## orthorhombic InAlN2 (Pna21)
r²SCAN results
minimum Al–N interatomic distance: 1.88 Å
minimum In–N interatomic distance: 2.15 Å

## orthorhombic strontium hafnium oxide (Cmcm)
r²SCAN results
minimum Hf–O interatomic distance: 2.08 Å
minimum Sr–O interatomic distance: 2.52 Å

## orthorhombic Sc4HfN5 (Immm)
r²SCAN results
minimum Hf–N interatomic distance: 2.22 Å
minimum Sc–N interatomic distance: 2.23 Å

## monoclinic VPS4 (C2/m)
r²SCAN+rVV10 results
minimum P–S interatomic distance: 2.25 Å
minimum V–S interatomic distance: 2.37 Å

## monoclinic TlPaI6 (C2/m)
r²SCAN+rVV10 results
minimum Pa–I interatomic distance: 2.93 Å
minimum Tl–I interatomic distance: 3.41 Å

## NaRhZrO4 (Imma)
r²SCAN results
minimum Rh–O interatomic distance: 2.08 Å
minimum Zr–O interatomic distance: 2.11 Å
minimum Na–O interatomic distance: 2.16 Å

## mitrofanovite Pt3Te4
r²SCAN+rVV10 results
minimum Pt–Te interatomic distance: 2.61 Å

## CuAu-I-type platinum manganese
r²SCAN results
minimum Mn–Pt interatomic distance: 2.71 Å

## monoclinic TiSnSe4 (C2/m)
r²SCAN+rVV10 results
minimum Ti–Se interatomic distance: 2.58 Å
minimum Sn–Se interatomic distance: 2.68 Å

## orthorhombic AgCd2GaS4 (Pmn21)
r²SCAN results
minimum Ga–S interatomic distance: 2.28 Å
minimum Cd–S interatomic distance: 2.53 Å
minimum Ag–S interatomic distance: 2.56 Å

## monoclinic CsHgSnS3 (C2/m)
r²SCAN+rVV10 results
minimum Sn–S interatomic distance: 2.34 Å
minimum Hg–S interatomic distance: 2.36 Å
minimum Cs–S interatomic distance: 3.44 Å

## monoclinic CaPbBr4 (C2/m)
r²SCAN+rVV10 results
minimum Ca–Br interatomic distance: 2.89 Å
minimum Pb–Br interatomic distance: 3.02 Å

## tetragonal CuGa2AsSe2 (I-4m2)
r²SCAN results
minimum Cu–Se interatomic distance: 2.40 Å
minimum Ga–As interatomic distance: 2.44 Å

## spinel manganese gallium oxide
r²SCAN+U results
minimum Ga–O interatomic distance: 2.00 Å
minimum Mn–O interatomic distance: 2.04 Å

## tetragonal EuCr2As2 (I4/mmm)
r²SCAN results
minimum Cr–As interatomic distance: 2.52 Å
minimum Eu–As interatomic distance: 3.25 Å

## cubic Cu3WO6 (Pa-3)
r²SCAN results
minimum W–O interatomic distance: 1.80 Å
minimum Cu–O interatomic distance: 1.93 Å